DFT results

| formula | system | method | remark | result |
|---|---|---|---|---|
| gas-phase electron-impact dissociative ionization Si(SiCl<sub>3</sub>)Cl + e⁻ → Cl⁺ + Si(SiCl<sub>3</sub>) + 2e⁻ | - | B2GP-PLYP-D3(BJ)//ωB97X-D3(BJ) | not checked against measurements | thermochemical threshold at 0 K 17.06 eV |
| gas-phase reaction Mo(CO)5 + Si(NH2)4 → MoH(NHSi(NH2)3)(CO)5 | second reactant: a molecular model of an amino group; surface modeled: silicon nitride | ωB97M-V//ωB97X-D3(BJ) | - | Eckart tunneling correction factor for the highest transition state at 100 °C 2; Eckart tunneling correction factor for the highest transition state at 200 °C 1.5; Eckart tunneling correction factor for the highest transition state at 300 °C 1.3; Eckart tunneling correction factor for the highest transition state at 400 °C 1.2 |
| CH<sub>3</sub>C(CH<sub>2</sub>)NCCH<sub>2</sub> surface species on a CoSi<sub>2</sub>(111) slab with silicon termination | - | detailed balance with unit sticking on RPBE//rev-vdW-DF2 | the same calculation in rev-vdW-DF2 missed its lab check on binding energies | log10 of the desorption rate constant in s⁻¹ at 200 °C 7.4; log10 of the desorption rate constant in s⁻¹ at 300 °C 9.4; log10 of the desorption rate constant in s⁻¹ at 400 °C 10.8 |
| iPr-dad adsorbed on Ni-terminated δ-Ni2Si(100) (axes b < a < c) | iPr-dad: 1,4-diisopropyl-1,4-diazabutadiene | r2SCAN+rVV10//rev-vdW-DF2 | the same calculation in rev-vdW-DF2 missed its lab check | chemisorption or physisorption energy (negative if bound) -3.12 eV; ΔE<sub>form</sub> with CH<sub>4</sub>, NH<sub>3</sub> and H<sub>2</sub> gases as the energy reference 6.28 eV |
| (101)-oriented α-cristobalite SiO<sub>2</sub> with 4.9 single surface silanol groups per square nanometer | etch step (*O)3Si(OH) + H3PO4(g) → (*O)2Si(OH)(OPO(OH)2) + *OH (H3PO4 breaking the Si-O back bond), in-plane cell area of 1.63 nm² | rev-vdW-DF2//r2SCAN+rVV10 | r2SCAN+rVV10 missed its lab check on barriers | activation energy from the adsorbed state 1.33 eV; E<sub>TS</sub> (relative to separated reactants) 0.08 eV; back-reaction barrier 0.00 eV; overall energy barrier (largest rise from any state to a later one) 1.33 eV |
| Ni(C2H5)Cl adsorbed on Al/Ni-terminated NiAl(110) | - | RPBE//rev-vdW-DF2 | the same calculation in rev-vdW-DF2 missed its lab check | ΔE<sub>f</sub> [Ni(s), CH<sub>4</sub>(g), HCl(g), H<sub>2</sub>(g) reference] 1.46 eV |
| amorphous mixed oxide of indium, gallium and zinc in the atomic proportions 2:1:1 | Ga atom (bonded to 5 O at 1.84 to 2.23 Å), undefected host, quenched structure no. 1 | HSE06 on r2SCAN geometries | such values missed their lab check; a learned potential made the glass; the sign means little, as η is near 1 | C_Q(⁷¹Ga) -26.8 MHz |
| sinoite (disilicon dinitride oxide) | Mg substituting for Si | r2SCAN with HSE06 band edges + a polaron self-interaction correction | an unsure finite-size correction; a charge may not be stable; such peaks were too low in GaN | PL band maximum ħω_max for radiative capture of a CBM electron in charge state -1 3.07 eV |